N on O's site near the interface of amorphous Al2O3 on β-Ga2O3(-201) (3.3 Å from interface 1 on the β-Ga₂O₃ side) was studied in TASK (remark: one site in one model; includes a wider rearrangement of the stack; an unsure charge correction; the same calculation in HSE06 missed its lab check), where its ε(+5/+2) above the β-Ga₂O₃ valence band maximum equals 0.03 eV.
an oxygen vacancy close to the interface between amorphous SiO₂ and (2̄01) β-Ga₂O₃ (3.8 Å from interface 2 on the β-Ga₂O₃ side, 3-fold Ga-coordinated site) was studied in r2SCAN meta-GGA (remark: one site in one model; a metastable level in HSE06; the same calculation in HSE06 missed its lab check), where its ε(+2/+1) above the β-Ga₂O₃ valence band maximum equals 2.09 eV and its ε(+1/0) above the β-Ga₂O₃ valence band maximum equals 1.48 eV.